First-principles data

Task: estimate the PET-OMAD-S (machine-learned potential) result for a neutral Nb-on-Zr antisite (site 1 of 2) in Zr2Ti2NbN5 in R3m (40-atom cell, from the pure elements).
Answer: defect formation energy 1.36 eV

Q: What does HSE06 give for neutral V(P) (site 8 of 8) in InGa₃Al₄P₈ in R3m (48-atom cell, from the pure elements) (remark: doubtful: it includes the strain energy of another functional's geometry)?
A: The defect formation energy is 2.53 eV.

Task: estimate the PET-OMat-S (machine-learned potential) result for neutral V(Rh) in Sr₂Rh₃Zn in R-3m (24-atom cell, from the pure elements).
Answer: defect formation energy 1.01 eV

Q: What does rev-vdW-DF2 give for neutral V(Bi) in Ba₅Bi₂P in P-1 (32-atom cell, from the pure elements) (remark: doubtful: it includes the strain energy of another functional's geometry)?
A: The defect formation energy is 3.05 eV.

Task: estimate the SevenNet-l3i5 (machine-learned potential) result for neutral I(Sc) (6-fold site) in Sc₇NiI₁₂ in R-3 (40-atom cell, from the pure elements).
Answer: defect formation energy 1.13 eV

Task: estimate the PBEsol result for neutral P(Al) in Ga₃AlN₂P₂ in Amm2 (32-atom cell, from the pure elements).
Answer: defect formation energy 2.41 eV

Task: estimate the PBEsol result for neutral Cuᵢ in Ba₃Hf₂MnO₉ in P-3m1 (30-atom cell, from the pure elements).
Answer: defect formation energy 4.37 eV

Q: What does WC give for a neutral O vacancy (site 3 of 4) in Sn2SiGeO8 in C2 (24-atom cell, from the pure elements) (remark: doubtful: it includes the strain energy of another functional's geometry)?
A: The defect formation energy is 3.24 eV.

Q: What does PBEsol give for neutral Laᵢ in La₂Zn₅Sn in P2₁/m (32-atom cell, from the pure elements)?
A: The defect formation energy is 0.59 eV.

Task: estimate the vdW-DF2 result for neutral Cu(Ni) in Pt₂NiCu₅ in Pbam (32-atom cell, from the pure elements) (remark: doubtful: it includes the strain energy of another functional's geometry).
Answer: defect formation energy -0.11 eV

Q: What does LDA give for neutral V(Sb) in CuSnSb in P3m1 (27-atom cell, from the pure elements) (remark: doubtful: it includes the strain energy of another functional's geometry)?
A: The defect formation energy is 1.75 eV.

Q: What does PBEsol give for neutral Nᵢ in YTi₂Al₄ in I4/mmm (28-atom cell, from the pure elements)?
A: The defect formation energy is -2.00 eV.

Q: What does PBEsol give for a neutral Ta-on-Nb antisite in Ta4NbMo3 in Pmmm (32-atom cell, from the pure elements)?
A: The defect formation energy is 0.01 eV.

Q: What does r²SCAN+D3(BJ) give for neutral S(Pt) (site 2 of 4) in Pt₄S₄Se₃Te in Pm (24-atom cell, from the pure elements)?
A: The defect formation energy is 2.54 eV.

Task: estimate the r2SCAN result for neutral V(O) in a sheet of SrO₄Cl₂ (28-atom cell, from the pure elements).
Answer: defect formation energy 0.30 eV

Q: What does r2SCAN give for neutral V(Al) in Zr₂InAl in P4/mmm (32-atom cell, from the pure elements)?
A: The defect formation energy is 2.96 eV.

Task: estimate the PBEsol result for neutral V(K) in KInSbH in R3m (52-atom cell, from the pure elements) (remark: doubtful).
Answer: defect formation energy 2.06 eV

Q: What does TM give for a neutral O interstitial in MgNb2O6 in P21/c (36-atom cell, from the pure elements) (remark: doubtful: it includes the strain energy of another functional's geometry)?
A: The defect formation energy is 1.38 eV.

Task: estimate the HSE06 result for neutral V(Cd) in MgCdZnS₃ in Cm (36-atom cell, from the pure elements) (remark: doubtful: it includes the strain energy of another functional's geometry).
Answer: defect formation energy 5.13 eV

Q: What does SevenNet-l3i5 (machine-learned potential) give for neutral V(N) (4-fold site) in BaTiN₂ in P4/nmm (32-atom cell, from the pure elements)?
A: The defect formation energy is 2.81 eV.

Task: estimate the LDA result for neutral In(As) (next to 3 Ga and 1 In) in InGa₃N₂As₂ in Pm (32-atom cell, from the pure elements) (remark: doubtful: it includes the strain energy of another functional's geometry).
Answer: defect formation energy 1.81 eV

Q: What does r2SCAN give for neutral Zr(Ag) in ZrAgZn₂ in P4/mmm (32-atom cell, from the pure elements)?
A: The defect formation energy is 0.10 eV.

Task: estimate the HSE06 result for neutral V(Ru) (next to 6 Co, 1 Nb, 2 Ru and 3 Ta) in Ta₂NbRu₄Co₅ in Pm (24-atom cell, from the pure elements) (remark: doubtful: it includes the strain energy of another functional's geometry).
Answer: defect formation energy 2.68 eV

Q: What does PBEsol give for a neutral Se vacancy in Li2TlAlSe4 in I-4 (32-atom cell, from the pure elements)?
A: The defect formation energy is 1.87 eV.

Q: What does PBEsol give for neutral Csᵢ in CsRbHCl in R3m (28-atom cell, from the pure elements)?
A: The defect formation energy is 2.05 eV.

Task: estimate the rev-vdW-DF2 result for neutral Sn(Te) in SnTe₂ in P-3m1 (27-atom cell, Te-rich).
Answer: defect formation energy 0.71 eV

Q: What does r²SCAN+rVV10 give for a neutral S vacancy (3-fold site) in Tl2ZrS3 in P21/m (24-atom cell, from the pure elements)?
A: The defect formation energy is 4.02 eV.

Q: What does optPBE-vdW give for neutral V(La) in LaHfNO₂ in I2₁2₁2₁ (30-atom cell, from the pure elements) (remark: doubtful: it includes the strain energy of another functional's geometry)?
A: The defect formation energy is 9.42 eV.

Q: What does LDA give for a neutral In vacancy (site 2 of 3) in Ca2AgIn8 in P4/mmm (33-atom cell, from the pure elements) (remark: doubtful: it includes the strain energy of another functional's geometry)?
A: The defect formation energy is 1.07 eV.

Q: What does MS-PBEl give for neutral Nb(Ta) (site 3 of 3) in TiTa₃Nb₂C₃ in P3m1 (36-atom cell, from the pure elements) (remark: doubtful: it includes the strain energy of another functional's geometry)?
A: The defect formation energy is 0.05 eV.

Q: What does SevenNet-l3i5 (machine-learned potential) give for neutral V(Cu) (6-fold site) in Mn₃Cu₃Se₈ in R-3m (28-atom cell, from the pure elements)?
A: The defect formation energy is 0.71 eV.

Q: What does HSE06 give for neutral V(N) (site 1 of 4) in Zr₃Nb₂CN₄ in Cm (30-atom cell, from the pure elements) (remark: doubtful: it includes the strain energy of another functional's geometry)?
A: The defect formation energy is 2.14 eV.